Relaxed structures from a DFT study of these cases:
- cleavage on the (111) plane of CuPd (Pm-3m)
- the (111) surface of CuPd (Pm-3m); cut between atomic planes 0.86 Å apart, with Cu outermost on one side and Pd on the other

They can include metastable forms, forms that only their symmetry keeps from distorting, and reference structures, such as a clean host or a free molecule. Many lattices were held, and may come from another functional. Learned potentials proposed many of the starting structures, and made any amorphous part.

A slab (9 Cu and 9 Pd atoms), relaxed in r2SCAN with the first 4 atoms held:
18
Lattice="4.2143 0 0 2.1071 3.6497 0 0 0 27.1" pbc="T T F"
Cu 2.106 1.217 12.272
Pd 4.213 0 13.132
Cu 4.213 2.433 13.992
Pd 2.106 1.217 14.852
Pd 4.213 2.44 6.377
Cu 2.106 1.223 7.153
Pd 4.213 0.006 7.896
Cu 4.213 2.437 8.857
Pd 2.106 1.218 9.71
Cu 4.213 0.001 10.525
Pd 4.213 2.433 11.412
Cu 6.32 3.648 15.7
Pd 4.213 2.432 16.604
Cu 2.106 1.215 17.412
Pd 6.32 3.648 18.242
Cu 4.213 2.435 19.317
Pd 2.106 1.219 19.973
Cu 4.213 0.004 20.701
